Q: What does revPBE give for the (010) surface of IrPtGeSi in P21/m (5.4 Å film)?
A: The WF is 4.4 eV.

Q: What does DFT-PBEsol give for the (100) surface plane of anti-Ruddlesden–Popper Ca<sub>4</sub>Bi<sub>2</sub>O (7.1 Å thick layer)?
A: The WF is 3.5 eV.

Task: estimate the DFT (LDA) result for the (100) surface plane of RuPd<sub>2</sub>NiGe<sub>2</sub> in P4/nmm, No. 129 (7.3 Å thick layer).
Answer: WF 5.0 eV

Q: What does DFT-PBE give for the (001) surface plane of triclinic RuP<sub>4</sub> (4.7 Å thick layer)?
A: The WF is 4.8 eV.

Q: What does DFT (r2SCAN) give for the (001) surface of tetragonal LaC2 in I4/mmm (13.1 Å film)?
A: The WF is 3.8 eV.

Task: estimate the rev-vdW-DF2 result for a sheet of NbWTe4 in Cm (1 layer).
Answer: WF 5.0 eV

Q: What does DFT (r2SCAN) give for the (11-20) surface plane of PtSeTe in P3m1, No. 156 (5.9 Å thick layer)?
A: The WF is 5.2 eV.

Q: What does r2SCAN+rVV10 give for the (110) surface plane of NiRu in P4/mmm, No. 123 (7.2 Å thick layer)?
A: The WF is 5.0 eV.

Task: estimate the DFT-PBEsol result for the (100) surface plane of WTiO<sub>4</sub> in Pmn2<sub>1</sub>, No. 31 (4.3 Å thick layer).
Answer: WF 4.4 eV

Q: What does PBE+D3(BJ) give for a nanosheet of MoReSe<sub>4</sub> in Cm, No. 8 (layer number N = 1)?
A: The WF is 4.3 eV.

Q: What does DFT (r2SCAN) give for the (110) surface plane of bct In (19.5 Å thick layer)?
A: The WF is 4.1 eV.
As measured, In (I4/mmm) has a work function of 4.02 eV.

Task: estimate the DFT-PBEsol result for the (110) surface of TaAs in I41md (7.3 Å film).
Answer: WF 4.3 eV

Task: estimate the DFT-PBE result for the (001) surface plane of B20 OsSi (4.7 Å thick layer).
Answer: WF 5.0 eV

Q: What does DFT-PBE give for the (110) surface plane of ordered W<sub>0.5</sub>Mo<sub>0.5</sub> in P4/mmm, No. 123 (9.0 Å thick layer)?
A: The WF is 4.8 eV.

Task: estimate the revPBE+D3(BJ) result for a nanosheet of vulcanite (CuTe) (2-layer slab).
Answer: WF 4.3 eV

Q: What does DFT (r2SCAN) give for the (001) surface plane of B11 ZrAg in P4/nmm, No. 129 (13.1 Å thick layer)?
A: The WF is 4.0 eV.